DFT results

Compound  System  Functional  Shortest interfacial N-Al bond, adsorbate N to substrate Al [Å]  Length of the shortest N-H···O H-bond, measured from the adsorbate H atom to the acceptor [Å]  Largest change in C–N bond distance upon adsorption [Å]  Largest change in N–H bond distance upon adsorption [Å]  Largest change in C–H bond distance upon adsorption [Å]
HNMe2 adsorbed on bare α-Al2O3(1-102)  associative (non-dissociative) adsorption at 0.82 nm⁻²  r2SCAN+rVV10  2.00  1.86  0.024  0.024  -0.014